At the r²SCAN level, Sc3Ni2Ir [P-3m1] shows a calculated band gap with spin-orbit coupling of 0.00 eV.
According to HSE, AuGe13Si17P [Pm] has a calculated band gap with spin-orbit coupling of 0.00 eV.
According to HSE, CuSnAs [P3m1] has a calculated band gap with spin-orbit coupling of 0.00 eV.
At the r²SCAN level, Hf2AlSi [Amm2] shows a calculated band gap with spin-orbit coupling of 0.00 eV.
At the HSE level, AuZr2S4 [Fd-3m] shows a calculated band gap with spin-orbit coupling of 0.00 eV.
According to HSE, La4GeTe2Se [P2/m] has a calculated band gap with spin-orbit coupling of 0.00 eV.
At the r²SCAN level, Ta6VRu5 [Cmmm] shows a calculated band gap with spin-orbit coupling of 0.00 eV.
According to r²SCAN, Ti5PtZn2 [I4/mmm] has a calculated band gap with spin-orbit coupling of 0.00 eV.
At the r²SCAN level, Hf5In2Al [I4/mmm] shows a calculated band gap with spin-orbit coupling of 0.00 eV.
At the r²SCAN level, Y3Mg2Ir2PdZn [Amm2] shows a calculated band gap with spin-orbit coupling of 0.00 eV.
According to r²SCAN, BaMgAu2Zn2 [P-3m1] has a calculated band gap with spin-orbit coupling of 0.00 eV.
According to HSE, Ba5In2O2 [C2/m] has a calculated band gap with spin-orbit coupling of 0.00 eV.
At the r²SCAN level, La8CoNiIr2 [Cmmm] shows a calculated band gap with spin-orbit coupling of 0.00 eV.
At the r²SCAN level, Pt2FeAl [Pmmm] shows a calculated band gap with spin-orbit coupling of 0.00 eV.
At the r²SCAN level, V2W3Cr2 [R-3m] shows a calculated band gap with spin-orbit coupling of 0.00 eV.
According to r²SCAN+rVV10, RbTl2(CO3)2 [P-1] has a calculated band gap with spin-orbit coupling of 0.00 eV.
At the HSE level, ZrTiGe2Te2 [P4mm] shows a calculated band gap with spin-orbit coupling of 0.00 eV.
According to r²SCAN+rVV10, BiIn2SnTe4 [P2/m] has a calculated band gap with spin-orbit coupling of 0.00 eV.
At the r²SCAN level, Sr8RhPdAu2 [P2/m] shows a calculated band gap with spin-orbit coupling of 0.00 eV.
According to HSE, Ag5BiS5 [C2/m] has a calculated band gap with spin-orbit coupling of 0.00 eV.
At the r²SCAN+rVV10 level, AgNiTe4 [P2/m] shows a calculated band gap with spin-orbit coupling of 0.00 eV.
According to r²SCAN, Ba3Pt7Cu2 [R-3m] has a calculated band gap with spin-orbit coupling of 0.00 eV.
At the r²SCAN level, Pt6InAs [P4/mmm] shows a calculated band gap with spin-orbit coupling of 0.00 eV.
At the HSE level, Sn2Ge4Te7 [R-3m] shows a calculated band gap with spin-orbit coupling of 0.00 eV.
At the HSE level, TlCuSe2 [I-42d] shows a calculated band gap with spin-orbit coupling of 0.00 eV.
At the HSE level, Ca2IrP2 [C2/m] shows a calculated band gap with spin-orbit coupling of 0.00 eV.
According to r²SCAN+rVV10, AgSn3Te4 [P2/c] has a calculated band gap with spin-orbit coupling of 0.00 eV.
According to r²SCAN, Sr2Cu4SbAs3 [P-4m2] has a calculated band gap with spin-orbit coupling of 0.00 eV.
At the r²SCAN level, Ta2VGa2 [P4/mbm] shows a calculated band gap with spin-orbit coupling of 0.00 eV.
According to r²SCAN, Ni2Au2Zn3 [C2/m] has a calculated band gap with spin-orbit coupling of 0.00 eV.
At the r²SCAN level, Hf3GeCN [P-3m1] shows a calculated band gap with spin-orbit coupling of 0.00 eV.
At the HSE level, SrSnS2F [P4/nmm] shows a calculated band gap with spin-orbit coupling of 0.00 eV.